r2SCAN-D4//ωB97X-D3(BJ) predicts that the reaction TaF₃(OH)(g) + e⁻ → TaF₃(g) + OH⁻(g) (remark: not checked against measurements) has a reaction threshold energy from thermochemistry at 0 K of 3.31 eV.
RPBE ΔSCF on r2SCAN+rVV10 geometries predicts that a C atom (bonded to 2 H, N and C; one of 4 alike) of intact adsorbed Zr(NEtMe)4 on bare CoSi2(111), ending in a Si-Co-Si trilayer (coverage 0.91 per nm²) (remark: its lab check passed, but had no case like this) has a BE(C 1s) relative to the Fermi edge with single-line experimental calibration of 285.65 eV.
r2SCAN with HSE06 band edges gives interstitial H in zinc-blende GaAs (F-43m) an upper limit of the stable charge-state range of 1 e and a q_min (lowest stable charge state) of -1 e.
ωB97X-D3(BJ) gives the gas-phase ligand-exchange reaction NbCl₅ + Al(C₂H₅)₃ → Nb(C₂H₅)Cl₄ + Al(C₂H₅)₂Cl a TS entropy at 298 K and 1 bar relative to separated reactants (singlet pathway, step 2 of 2) of -197.1 J/(mol K) and a change in zero-point energy from the free reactants to the transition state of step 2 of 2 on the singlet surface of 7.7 kJ mol⁻¹.
HSE predicts that dangling bond on a silicon atom with two Si and one O nearest neighbors, in the vicinity of the SiO₂/Si(001) interface (1.2 Å into the Si from interface 1, total charge 0, reaction: Si• + HF → Si-F + H) (remark: one path at one site in one model; the released atom ends up bonded, not free; not checked against measurements) has a forward activation energy of 0.90 eV, a barrier height for the reverse reaction of 1.87 eV and an energy of reaction (final minus initial state) of -0.96 eV.
HSE06 at r2SCAN's lattice gives a boron atom occupying a germanium lattice site in zinc-blende Si₀.₅Ge₀.₅ (F4̄3m) (an ordered alloy, charge -1, Td symmetry, local vibrational mode: the highest of 2, 3-fold degenerate) an ω_harm (64-site cell, 1 k-point) of 615 cm-1.
HSE06+rVV10 on r2SCAN+rVV10 geometries predicts that one Mo atom on free-standing pristine monolayer WSe₂ in the 1H phase, under 4% biaxial tension (remark: the same calculation in r2SCAN+rVV10 missed its lab check) has an E_ads at the most favorable site, referenced to the isolated atom, positive for binding of 3.76 eV.
a collision-limit estimate on r2SCAN-D4//PBE0-D3(BJ) gives the gas-phase reaction Se(NMe2) → Se + NMe2 (remark: not checked against measurements) a log10 of the upper-bound first-order rate constant (s⁻¹) in the high-pressure limit at 200 °C of -9.7, a log10 of the upper-bound first-order rate constant (s⁻¹) in the high-pressure limit at 300 °C of -5.1 and a log10 of the upper-bound first-order rate constant (s⁻¹) in the high-pressure limit at 400 °C of -1.9.
transition-state theory on r2SCAN+rVV10 gives the reaction F* + MoOCl4 → Cl* + MoOFCl3 on fluorine-functionalized amorphous Al₂O₃ at a coverage of 7.2 F/nm² (10 Pa gas pressure, 1.11 nm² cell) (remark: this method missed its lab check on sticking probabilities; a lower path may exist; one patch of a glass that a learned potential made; the slab has a lower form) a log k_b (base 10, backward reaction, s⁻¹) at 250 °C of 11.2 and a decadic logarithm of the reaction probability per incident molecule at 250 °C of -3.7.
transition-state theory on rev-vdW-DF2//r2SCAN+rVV10 predicts that the reaction CH3* + H* → CH4(g) (recombinative desorption) at the two atoms of one dimer (Si-CH3 and Si-H) on otherwise Cl-covered Si(001)-2×1 (2.36 nm² cell) (remark: r2SCAN+rVV10 missed its lab check on barriers; the reference surface relaxed to a lower form) has a decimal log of the per-second rate constant for surmounting the reaction barrier at 400 °C of -5.5, a decimal log of the per-second rate constant for surmounting the reaction barrier at 600 °C of -1.0, a decimal log of the per-second rate constant for surmounting the reaction barrier at 800 °C of 1.8 and a decimal log of the per-second rate constant for surmounting the reaction barrier at 1000 °C of 3.7.
r2SCAN ΔSCF gives an O atom (of a hydroxyl; neighbours Zn at 2.06 Å (which has 4 O), In at 2.23 Å (5 O), In at 2.42 Å (6 O); H at 0.978 Å; 0.98 Å from the defect) at interstitial H (charge +1; as a hydroxyl; nearest metals Zn at 2.5 Å, In at 2.7 Å, In at 2.8 Å, In at 3.2 Å and In at 3.2 Å) in amorphous In-Ga-Zn oxide (In:Ga:Zn = 2:1:1) (remark: a learned potential made the glass; without the cell's charged background, about 0.2 eV higher per unit of positive charge) an O 1s chemical shift in binding energy, referenced to the average of all O sites in the defect-free film of 1.58 eV.
r²SCAN gives a regular Si-Si bond with added F near the interface of Si4O5N2 on Si(001) (1.0 Å into the Si from interface 1) (remark: one site in one model; the defect moves or rebonds away from this site; not checked against measurements) an E_b (relative to F_i at 5.3 Å depth in Si, E_F = E_C of Si, positive if bound) of 1.38 eV.